Computed values

Formula, Symmetry, Method, Result
WSiC2, Pm, PBEsol, N(E) within ~0.4 eV of EF 0.312 states/eV per atom
HfWN2, Imm2, PET-OMat-S (machine-learned potential), formation enthalpy -0.86 eV atom⁻¹